Computed values

fluorinated α-Al2O3(0001), with 10.2 F per nm², reaction Al(acac)* + F* + Sn(acac)2(g) → Al(acac)2* + SnF(acac)(g) at a top Al atom (originally bonded to 3 F and 3 O), in a rebuilt form of the surface, 1.37 nm² cell
functional: rev-vdW-DF2//r2SCAN+rVV10
remark: not checked against measurements; crowded by its periodic images; the surface has many rebuilt forms, and lower ones may exist
ligand uptake energy (negative = exothermic): -0.59 eV